Relaxed structures from a DFT study of the gas-phase reaction Hf(CH3O)3Cp + cyclo[NHSiH2NHSiH2] → Hf(NHSiH2NHSiH2OCH3)(CH3O)2Cp; second reactant: a molecular model of a silazane ring of two Si, surface modeled: silicon nitride

They can include metastable forms and fragments. Learned potentials proposed many of the starting structures.

A free molecule (8 C, 20 H, 1 Hf, 2 N, 3 O and 2 Si atoms, singlet), relaxed in ωB97X-D3(BJ):
36
pbc="F F F"
Hf -0.767 0.415 0.218
C -1.826 -1.552 2.556
H -2.399 -2.369 2.078
H -2.553 -0.835 2.984
H -1.26 -1.991 3.397
O -0.961 -0.942 1.648
C -0.567 -0.592 -2.87
H -1.131 -1.535 -2.988
H -1.18 0.23 -3.284
H 0.349 -0.667 -3.485
O -0.233 -0.369 -1.535
C 4.607 -1.297 -0.153
H 4.495 -0.819 0.838
H 4.797 -0.504 -0.899
H 5.486 -1.959 -0.117
O 3.47 -2.066 -0.487
Si 2.029 -1.334 -0.86
H 2.31 -0.38 -1.956
H 1.176 -2.495 -1.159
N 1.506 -0.435 0.552
H 1.369 -1.027 1.365
Si 2.041 1.193 0.936
H 3.094 1.605 -0.034
H 2.657 1.201 2.294
N 0.546 1.967 0.78
H 0.408 2.955 0.909
C -2.852 1.505 1.12
H -2.932 1.628 2.201
C -2.292 2.437 0.214
H -1.871 3.407 0.475
C -2.352 1.882 -1.087
H -1.978 2.346 -2
C -2.978 0.611 -0.987
H -3.168 -0.077 -1.81
C -3.288 0.38 0.371
H -3.756 -0.517 0.775

An intermediate (8 C, 20 H, 1 Hf, 2 N, 3 O and 2 Si atoms, singlet), relaxed in ωB97X-D3(BJ):
36
pbc="F F F"
Hf -0.358 -0.321 -0.195
C -1.899 -1.362 2.379
H -1.876 -2.318 2.931
H -2.95 -1.161 2.092
H -1.586 -0.562 3.079
O -1.066 -1.414 1.266
C 2.35 0.461 -1.869
H 2.897 1.337 -2.242
H 3.057 -0.294 -1.498
H 1.759 0.012 -2.679
O 1.462 0.851 -0.82
C 0.7 -3.194 -0.833
H 1.717 -3.623 -0.855
H 0.151 -3.584 -1.712
H 0.189 -3.554 0.078
O 0.759 -1.795 -0.859
C -1.671 1.561 -1.315
H -1.331 2.586 -1.167
C -1.232 0.685 -2.338
H -0.509 0.926 -3.117
C -1.881 -0.565 -2.157
H -1.743 -1.454 -2.772
C -2.726 -0.455 -1.024
H -3.341 -1.252 -0.605
C -2.594 0.856 -0.502
H -3.102 1.243 0.382
N 0.172 1.237 1.273
H -0.57 1.906 1.436
Si 1.852 2.086 0.334
H 1.048 3.331 0.157
H 3.132 2.503 -0.356
N 2.523 1.615 1.87
H 3.505 1.636 2.086
Si 1.17 0.934 2.664
H 0.673 1.648 3.873
H 1.32 -0.503 3.015

An intermediate (8 C, 20 H, 1 Hf, 2 N, 3 O and 2 Si atoms, singlet), relaxed in ωB97X-D3(BJ):
36
pbc="F F F"
Hf -0.147 -0.243 -0.381
C -1.852 0.317 2.521
H -2.757 -0.006 1.996
H -1.862 1.412 2.638
H -1.841 -0.139 3.521
O -0.699 -0.1 1.788
C 1.471 2.518 -1.106
H 0.713 3.102 -1.663
H 1.821 3.131 -0.258
H 2.329 2.341 -1.778
O 0.946 1.316 -0.648
C 0.55 -2.532 -2.583
H 1.565 -2.604 -3.014
H -0.115 -2.118 -3.366
H 0.207 -3.561 -2.363
O 0.561 -1.755 -1.43
C -2.176 -0.972 -1.767
H -2.212 -2.012 -2.088
C -2.66 -0.47 -0.541
H -3.172 -1.057 0.222
C -2.394 0.932 -0.506
H -2.66 1.625 0.29
C -1.755 1.279 -1.714
H -1.402 2.273 -1.984
C -1.59 0.104 -2.483
H -1.101 0.038 -3.454
N 1.434 -0.997 1.013
H 1.475 -2.005 0.931
Si 0.83 -0.253 2.718
H 0.838 -1.579 3.413
H 0.267 0.612 3.83
N 2.303 0.67 2.494
H 2.616 1.431 3.071
Si 2.966 -0.176 1.167
H 4.045 -1.156 1.486
H 3.458 0.636 0.028

The reactants' complex (8 C, 20 H, 1 Hf, 2 N, 3 O and 2 Si atoms, singlet), relaxed in ωB97X-D3(BJ):
36
pbc="F F F"
Hf 0.701 0.546 -0.399
C 0.74 -0.034 2.789
H 1.076 -0.942 3.317
H -0.136 0.378 3.319
H 1.548 0.713 2.794
O 0.407 -0.361 1.456
C 2.667 2.957 0.653
H 2.106 3.853 0.324
H 2.865 3.062 1.736
H 3.639 2.952 0.128
O 1.957 1.79 0.392
C 1.987 -1.186 -2.78
H 1.502 -0.726 -3.662
H 1.522 -2.175 -2.613
H 3.053 -1.344 -3.021
O 1.856 -0.374 -1.653
C -1.093 0.686 -2.166
H -1.142 -0.114 -2.905
C -1.767 0.704 -0.92
H -2.423 -0.076 -0.533
C -1.406 1.897 -0.243
H -1.748 2.202 0.747
C -0.516 2.623 -1.079
H -0.048 3.577 -0.84
C -0.32 1.872 -2.265
H 0.331 2.146 -3.096
N -1.563 -3.284 0.327
H -1.309 -4.18 -0.047
Si -2.919 -2.79 1.238
H -3.424 -3.742 2.27
H -4.123 -2.334 0.479
N -1.931 -1.497 1.821
H -2.123 -0.652 2.325
Si -0.495 -1.984 0.962
H 0.64 -2.73 1.571
H -0.111 -1.437 -0.426
